YScAlN3 (P3m1) | DFT (PBEsol) | min. optical phonon freq. at Γ (imag. as negative) 146.6 1/cm | average lattice thermal conductivity at room temperature 8.325 W/m-K | κph(300 K) perpendicular to the c axis 8.650 W/m-K | κL along the c axis at room temperature 7.675 W/m-K | mean phonon thermal conductivity κph at room temperature, excluding phonon-isotope scattering 8.326 W/m-K
NiZn8 (I4/mmm, no. 139) | PET-OMat-S (machine-learned potential) | min. optical phonon freq. at Γ (imag. as negative) 83.69 1/cm
CsTiO6Cl (P312, no. 149), -1.2% biaxial strain in the (0001) plane | DFT (r2SCAN) | min. optical phonon freq. at Γ (imag. as negative) 39.54 1/cm | direction-averaged optical dielectric constant 3.589 | polarization-averaged long-wavelength refractive index 1.895 | birefringence (ne − no) -0.386
B3N2As (I-4m2, no. 119) | DFT (r2SCAN) | min. optical phonon freq. at Γ (imag. as negative) 274.1 1/cm | average lattice thermal conductivity at room temperature 100.2 W/m-K | κph(300 K) perpendicular to the c axis 120.4 W/m-K | mean phonon thermal conductivity κph at room temperature, excluding phonon-isotope scattering 104.1 W/m-K
Rb2WO2F4 (C2/m, no. 12), on the lattice of K2WO2F4 | DFT (PBEsol) | min. optical phonon freq. at Γ (imag. as negative) 65.56 1/cm | direction-averaged optical dielectric constant 2.798 | polarization-averaged long-wavelength refractive index 1.673
Cu2ZnCl4 (I-42m, no. 121) | PET-OMat-S (machine-learned potential) | min. optical phonon freq. at Γ (imag. as negative) 43.76 1/cm
Ti3Ir2AuGa2Al (Amm2, no. 38) | DFT (PBEsol) | min. optical phonon freq. at Γ (imag. as negative) 80.42 1/cm
silver(I) phosphate (P-3m1, no. 164), -0.5% uniaxial strain along [11-20] | DFT (r2SCAN) | min. optical phonon freq. at Γ (imag. as negative) 31.29 1/cm
Sb2Te2O7 (C2/m, no. 12) | DFT (PBEsol) | min. optical phonon freq. at Γ (imag. as negative) -42.24 1/cm | direction-averaged optical dielectric constant 5.452 | polarization-averaged long-wavelength refractive index 2.335
CsRbSbF5 (Amm2, no. 38), +1.6% biaxial strain in the (100) plane, other dimensions held | DFT (r2SCAN) | min. optical phonon freq. at Γ (imag. as negative) 27.98 1/cm | direction-averaged optical dielectric constant 2.317 | polarization-averaged long-wavelength refractive index 1.522
CuAlSnSe4 (I-4, no. 82), +2% biaxial strain in the (001) plane, other dimensions held | hybrid DFT (HSE06) | min. optical phonon freq. at Γ (imag. as negative) 63.07 1/cm
YRh2Sn (I4/mmm, no. 139) | PET-MAD-S 1.6 (machine-learned potential) (remark: doubtful: it relaxed to a cell whose proportions differ from the given one's by over 8%) | min. optical phonon freq. at Γ (imag. as negative) 110.4 1/cm
InGa4P2As3 (R3m, no. 160), at 3 GPa | DFT (PBEsol) | min. optical phonon freq. at Γ (imag. as negative) 39.53 1/cm
lead orthosilicate (I4/mmm, no. 139) | DFT (PBEsol) | min. optical phonon freq. at Γ (imag. as negative) -48.40 1/cm | direction-averaged optical dielectric constant 6.811 | polarization-averaged long-wavelength refractive index 2.610 | birefringence (ne − no) -0.266 [experimental value: Pb2SiO4 (amorphous): refractive index = 2.096 (at 589 nm)]
Nb2CrMn (Fm-3m, no. 225), -2% uniaxial strain along [001] | HISS | min. optical phonon freq. at Γ (imag. as negative) 241.5 1/cm
MgCd2Hg2Se5 (I-4m2, no. 119), -3.6% uniaxial strain along [110], other dimensions held | hybrid DFT (HSE06) | min. optical phonon freq. at Γ (imag. as negative) 18.76 1/cm
HfFeGa5 (P4/mmm, no. 123), -3.6% uniaxial strain along [100] | DFT (r2SCAN) (remark: doubtful) | min. optical phonon freq. at Γ (imag. as negative) 95.04 1/cm
ScBrI2 (C2/m, no. 12), at 3 GPa | DFT (LDA) | min. optical phonon freq. at Γ (imag. as negative) 44.31 1/cm
MgCu2GeO4 (I-4, no. 82) | DFT (r2SCAN) | min. optical phonon freq. at Γ (imag. as negative) -86.80 1/cm
B2 CoFe (Pm-3m), -2% biaxial strain in the (111) plane | EAM (force field) | min. optical phonon freq. at Γ (imag. as negative) 276.5 1/cm
Cs5AuO2S (P4/mmm, no. 123) | hybrid DFT (HSE06) | min. optical phonon freq. at Γ (imag. as negative) 21.78 1/cm
cesium iodide (P6_3/mmc, no. 194) | DFT (r2SCAN) | min. optical phonon freq. at Γ (imag. as negative) 40.06 1/cm
LiCd2GaSe4 (I-4, no. 82) | PET-OMat-S (machine-learned potential) | min. optical phonon freq. at Γ (imag. as negative) 50.30 1/cm
ordered W0.5Mo0.5Rh (P4/mmm, no. 123) | hybrid DFT (HSE06) | min. optical phonon freq. at Γ (imag. as negative) 128.4 1/cm